Simulation summary

Q: What does DFT-HSE06 give for a Ge dopant on a N site in hexagonal gallium nitride (charge 0, spin 1/2, about C1 symmetry, nucleus: Ga with 3 N at 1.95 Å and 1 Ge at 2.24 Å, 2.24 Å from the atom with the most spin) (remark: the isotropic part lacks core polarization)?
A: The A_iso(⁶⁹Ga) is -67.5 MHz and the Ga-69 dipolar hyperfine constant A_dip (A∥ = A_iso + 2A_dip) is -1.96 MHz.

Task: estimate the HSE06 ΔSCF result for an Al atom (bonded to 6 O at 1.83 to 2.16 Å; 4.4 Å into the amorphous Al2O3 from the interface) in a stack of a-Al2O3/bixbyite In2O3(001) (remark: atoms' shifts narrowly missed their lab check; one small model of the interface; the frozen core made Al's shifts 12% off in test molecules).
Answer: Al 2p BE shift (reference: mean peak position inside the amorphous Al2O3 film) 0.35 eV

Task: estimate the r2SCAN with HSE06 band edges result for Ir on Si's site in 4H-SiC in P63mc (on the 2b site with 4 C neighbours at a mean 1.89 Å, with the pure elements as reservoirs) (remark: not checked against measurements).
Answer: formation energy ΔE_f with the Fermi level at the center of the bandgap 4.45 eV and defect charge state q (E_F at midgap) 1 e

Q: What does PBE0-D3(BJ)/SMD//B3LYP-D4 give for aqueous Si-N bond rupture in the Si(OSiH3)2(OH)-NHSiH3 cluster model of Si oxynitride with F⁻ as the etching species (extra explicit waters: 3, etchant: 1 M, mechanism: associative) (remark: this method missed its lab check)?
A: The free energy of the pre-reaction complex with respect to the isolated reactants at 25 °C is 20.3 kJ mol⁻¹, the ΔG_TS1 relative to the sum of the isolated reactants (Si–F bond making, T = 25 °C) is 44.9 kJ mol⁻¹, the relative free energy ΔG of the adduct IM1 at 25 °C (separated reactants taken as zero) is 31.0 kJ mol⁻¹, the relative Gibbs energy of TS2 (hydrogen transfer, 25 °C, separated reactants as zero) is 64.3 kJ mol⁻¹, the Gibbs free energy change from the separated reactants to the second intermediate, an adduct, at 25 °C is 59.6 kJ mol⁻¹ and the Gibbs energy ΔG of transition state 3 (hydrogen transfer step) with respect to infinitely separated reactants at 25 °C is 59.9 kJ mol⁻¹.

Q: What does scalar-relativistic MP2 give for the Y + W system (two neutral atoms in free space) (head-on impact, CM-frame energies, lowest electronic state obtained) (remark: not checked against measurements; lacks spin-orbit coupling, which matters here; far from CCSD(T), as second order isn't enough)?
A: The r_min at 3 eV is 1.732 Å, the r_min at 10 eV is 1.583 Å and the r_min at 30 eV is 1.404 Å.

Q: What does HSE06-D3(BJ)//r2SCAN+rVV10 give for the reaction N-H* + HfCp(NMe2)3 → N-Hf(C5H5)(NMe2)2* + HNMe2 (HfCp(NMe2)3 = (cyclopentadienyl)tris(dimethylamido)hafnium) at a full inhibitor layer of butyltrihydroxysilane (bound by Si(nBu)(OH)3 + NH2* → SiC4H11O3* + NH3; 3.4 per nm²) on a-Si3N4 with 4.3 NH2/nm² and 4.3 NH/nm² (1.16 nm² periodic slab model) (remark: not checked against measurements; from a constrained structure, not a true saddle; its edge-sharing tetrahedra may be unusually reactive; one patch of a glass that a learned potential made; the slab has a lower form)?
A: The E_TS − E(separated reactants) is 6.46 eV, the surface reaction barrier starting from the adsorbed state is 7.16 eV and the ΔE‡ shift of the TS level by the inhibitor (inhibited − uninhibited, best site on each) is 7.05 eV.

Task: estimate the r2SCAN+rVV10 result for a free-standing (111) film of 3 cation layers cut from non-polar orthorhombic (Pbcn) Hf0.5Zr0.5O2 (indexed on a 4.9 × 5.7 × 5.2 Å cell, Hf and Zr in alternate planes, bare) (remark: not checked against measurements; it may have no barrier to the lower form; only metastable).
Answer: out-of-plane distance between metal-ion layers 1 and 2, numbered from the termination with the higher vacuum level 3.026 Å and out-of-plane distance between metal-ion layers 2 and 3, numbered from the termination with the higher vacuum level 3.030 Å

Task: estimate the r2SCAN+rVV10 result for SiMe3(NMe2) adsorbed on Si(111), with one H on each top Si atom (molecular adsorption, coverage 0.87 nm⁻²).
Answer: energy cost of deforming the surface to its adsorbed geometry 0.00 eV, distortion energy of the adsorbate, E_dist,ads 0.00 eV, adsorbate-surface interaction energy E_int at the adsorbed geometry -0.38 eV and nonlocal dispersion contribution to the adsorption energy -0.30 eV

Task: estimate the r2SCAN+rVV10//rev-vdW-DF2 result for CH3CH2CH3 adsorbed on Si-terminated Mo5Si3(110) (remark: the same calculation in rev-vdW-DF2 missed its lab check).
Answer: chemisorption or physisorption energy (negative if bound) -0.35 eV and reaction energy of formation from gaseous CH4 and gaseous H2 1.16 eV

Task: estimate the r2SCAN ΔSCF result for an In atom (with a share of the trapped electrons; neighbours O at 2.14, 2.18, 2.19 and 2.19 Å; nearest metal Ga at 2.64 Å; 2.55 Å from the defect) at an O vacancy holding one H (charge -1; as H on metal; the missing O was bonded to 1 In, 1 Ga and 2 Zn; nearest metals Zn at 1.7 Å, Ga at 2.0 Å, Zn at 2.3 Å, In at 2.5 Å and Zn at 3.2 Å) in low-density amorphous structure of InGaZnO4 at 4.75 grams per cubic centimetre (remark: not checked against measurements; a learned potential made the glass; it may ionize in a larger cell; metals trap two of the electrons, and in HSE06 such forms are almost never as stable as charge +1; without the cell's charged background, about 0.2 eV higher per unit of positive charge).
Answer: In 3d core-level shift (CLS) from the mean In binding energy in the pristine film -1.00 eV

Q: What does rev-vdW-DF2 give for W(CH3)5 on W(110) (remark: some starts fell apart, so it may be short-lived)?
A: The q_ads (Bader) is -1.24 e, the adsorbate-induced work function change, one adsorbate per 1.14 nm² is -0.49 eV and the highest harmonic wavenumber of the adsorbate is 2997 cm⁻¹.

Task: estimate the DFT-r2SCAN result for a Mg dopant on a Sn site in rutile tin dioxide in #136 (charge -2, atom: O with 2 Sn at 1.99 to 2.01 Å and 1 Mg at 2.09 Å, 2.1 Å from the defect).
Answer: net Bader charge on O in the ground state -1.33 e and shift in the QTAIM atomic charge of O from its value in the defect-free crystal -0.04 e

Q: What does optB88-vdW//rev-vdW-DF2 give for Al(N(CH3)2)3 adsorbed on Al/Ir-terminated IrAl(110) (remark: the same calculation in rev-vdW-DF2 missed its lab check on binding energies)?
A: The Gibbs free energy change on adsorption (harmonic) at 200 °C and 10 Pa is -1.62 eV, the Gibbs free energy change on adsorption (harmonic) at 300 °C and 10 Pa is -1.31 eV and the Gibbs free energy change on adsorption (harmonic) at 400 °C and 10 Pa is -1.01 eV.

Q: What does PBE0-D3(BJ)/SMD//B3LYP-D4 give for neutral aqueous hydrolysis of the Si–O linkage in a Si(NHSiH3)(OSiH3)(OH)-OSiH3 cluster representing silicon oxynitride (associative mechanism, in pure water, 3 extra water molecules treated explicitly) (remark: this method missed its lab check)?
A: The free energy of the pre-reaction complex with respect to the isolated reactants at 25 °C is 9.5 kJ mol⁻¹, the relative free energy ΔG of the adduct IM1 at 25 °C (separated reactants taken as zero) is 49.5 kJ mol⁻¹, the Gibbs free energy change from the separated reactants to the second intermediate, an adduct, at 25 °C is 76.3 kJ mol⁻¹, the Int3 adduct free energy vs. free reactants (25 °C) is 73.6 kJ mol⁻¹ and the ΔG of the product complex vs. separated reactants (25 °C) is 23.5 kJ mol⁻¹.

Q: What does HSE06-D3(BJ)//r2SCAN+rVV10 with a ωB97M-V cluster correction give for the etch step (*O)3SiF + H2(g) → (*O)2SiHF + *OH (H2 breaking the Si-O back bond) on amorphous SiO2 with a surface OH density of 4.1 nm⁻² (central Si with r(Si–F) = 1.58 Å and r(Si–O) = 1.60, 1.61, 1.63 Å before reaction, scissile bond 1.63 Å, A_cell = 1.45 nm²) (remark: r2SCAN+rVV10 missed its lab check on barriers; one patch of a glass that a learned potential made; one site of one small amorphous model; the reference surface relaxed to a lower form; the surface is metastable, as it has a lower form)?
A: The E_act (adsorbed reactants → TS) is 2.54 eV, the relative TS energy (separated reactants = 0) is 2.47 eV and the backward activation energy E_a,b is 2.35 eV.

Task: estimate the ωB97M-V//PBE0-D3(BJ) result for the gas-phase reaction GeH3(NHMe) → GeH2 + MeNH2 (remark: not checked against measurements).
Answer: enthalpy of activation, ΔH‡, at T = 298 K for one step 227.2 kJ mol⁻¹, activation Gibbs energy ΔG‡ at 298 K and 1 bar for a single step 228 kJ mol⁻¹, activation Gibbs energy ΔG‡ at 500 K and 1 bar for a single step 228 kJ mol⁻¹ and activation Gibbs energy ΔG‡ at 700 K and 1 bar for a single step 229 kJ mol⁻¹

Q: What does r2SCAN+rVV10//rev-vdW-DF2 give for Rh(C2H4)2(acac) adsorbed on Rh(211) precovered with 11.2 B per nm² (1.78 nm² cell, acac: acetylacetonate) (remark: the same calculation in rev-vdW-DF2 missed its lab check on clean surfaces; the slab's lower magnetic state isn't used)?
A: The chemisorption or physisorption energy (negative if bound) is -3.29 eV.

Q: What does HSE06+rVV10 on r2SCAN+rVV10 geometries give for single Zr atom on freestanding pristine monolayer 1H-MoTe2 (as adsorbed, periodic sheet model with 63 atoms)?
A: The HOMO energy referenced to vacuum at the atom-bearing face is -3.90 eV and the LUMO energy relative to the vacuum level on the atom's side is -3.30 eV.

Q: What does LAK + Boltzmann transport with a constant relaxation time give for MoNi4 in #87 (r2SCAN-relaxed structure) (remark: the same calculation in r2SCAN missed its lab check on Hall coefficients for a constant mean free path)?
A: The weak-field ordinary Hall coefficient at 295 K with the magnetic field along the a axis is 3.62 ×10⁻¹⁰ m³/C, the low-field ordinary Hall coefficient R_H at 295 K for B ∥ c is 0.966 ×10⁻¹⁰ m³/C and the direction-averaged initial slope dρ_H/dB of the ordinary Hall resistivity at 295 K (negative if electron-like) is 2.73 ×10⁻¹⁰ m³/C.

Q: What does PBE0-D3(BJ)//ωB97X-D3(BJ) give for the gas-phase dissociation SiHEt → SiEt + H (remark: not checked against measurements)?
A: The BDE at 0 K is 3.09 eV.

Task: estimate the ωB97M-V//ωB97X-D3(BJ) result for the gas-phase fragmentation reaction [GeCl2(C2H4)]⁺ → [C2H4]⁺ + GeCl2 (remark: not checked against measurements).
Answer: dissociation energy at 0 K 1.56 eV

Q: What does optB88-vdW//rev-vdW-DF2 give for the reaction CH3OH* → CH3* + OH* on Si-terminated CoSi2(111) (remark: the same calculation in rev-vdW-DF2 missed its lab check)?
A: The E_a from the adsorbed reactant is 1.05 eV and the E_TS relative to the gas-phase reactant is 0.49 eV.

Task: estimate the DFT-HSE06 result for Heusler LiRhGa2 (r2SCAN-relaxed structure).
Answer: ballistic-limit conductance per cross-sectional area, current crossing the (001) plane 0.926 ×10¹⁵ S/m², ballistic-limit conductance per cross-sectional area, current crossing the (110) plane 0.889 ×10¹⁵ S/m² and ballistic-limit conductance per cross-sectional area, current crossing the (111) plane 0.926 ×10¹⁵ S/m²

Q: What does harmonic transition-state theory on RPBE//rev-vdW-DF2 give for the reaction SiH3N(C(CH3)(NCH3))(CH3)* → Me-amd* + SiH3* on Sc/Si-terminated ScSi(010) (axes c < a < b) (Me-amd: N,N'-dimethylacetamidinate) (remark: it probably has a faster way to split)?
A: The log10 of the rate constant of the forward reaction in s⁻¹ at 200 °C is 12.6, the log10 of the rate constant of the forward reaction in s⁻¹ at 300 °C is 12.8, the log10 of the rate constant of the forward reaction in s⁻¹ at 400 °C is 12.9 and the log10 of the reactive sticking coefficient at 300 °C is -0.2.